DFT results

BaAgBiS3 [P2_1/m]
functional: r²SCAN + spin-orbit coupling
r2SCAN gap with SOC: 0.89 eV

CuInHfSeS2 [Cmcm]
functional: r²SCAN + spin-orbit coupling
r2SCAN gap with SOC: 0.78 eV